LAK on r2SCAN geometries run on amorphous In-Ga mixed oxide with a molar In-to-Ga ratio of 1:2, O atom (bonded to 1 In and 2 Ga; 2.57 Å from the defect) at interstitial H (charge -1; as a hydroxyl; nearest metals Ga at 2.5 Å, In at 2.7 Å, Ga at 3.1 Å, In at 3.2 Å and Ga at 3.2 Å) (remark: such values missed their lab check; a learned potential made the glass; the structure isn't a minimum in HSE06; metals trap two of the electrons, and in HSE06 such forms are almost never as stable as charge +1; includes a lasting rearrangement of the glass) finished: C_Q (e²qQ/h) of ¹⁷O = 4.75 MHz
DD-PBE0 on HSE06 geometries run on monoclinic HfO2 (No. 14), complex formed by a W substitutional on Hf and a Sr substitutional on Hf, charge -1, spin 1/2, about C1 symmetry, nucleus: Sr with 7 O at 2.28 to 2.46 Å, part of the defect, 3.32 Å from the atom with the most spin (remark: the isotropic part lacks core polarization) finished: a_iso(⁸⁷Sr) = -1.94 MHz, ⁸⁷Sr anisotropic hyperfine coupling b (A∥ = a + 2b) = -0.25 MHz
r2SCAN run on zinc-blende ZnS (F-43m), Cl on S's site next to a vacancy of S, in its lowest form at each charge (remark: the pair may not be bound; not checked against measurements) finished: relaxation volume (charge state +3, electron reservoir at the VBM) = 33.4 Å^3, relaxation volume of the defect with charge +3, electron chemical potential at the CBM = 61.5 Å^3, min. slope of formation energy vs. (001) biaxial tensile strain across orientational variants of the defect, q = +3, E_F = VBM = -135 meV/%, (dE_f/dε_∥)_max over orientations, (001) biaxial strain, tension positive, q = +3, E_F = E_VBM = -130 meV/%, rate of change of the formation energy with uniaxial-stress tensile strain along [110], q = +3, Fermi energy at the valence band edge, lowest value over orientations = -71 meV/%, max. dE_f/dε over orientations (uniaxial stress ∥ [110], tensile ε > 0, q = +3, E_F = E_VBM) = -65 meV/%
LDA + Kubo-Greenwood on PBEsol geometries run on Ru36W54N10 with an amorphous structure, quenched from the melt, no thermal motion (remark: the same calculation in r2SCAN missed its lab check on glasses; a learned potential made the glass) finished: residual resistivity = 129 μΩ·cm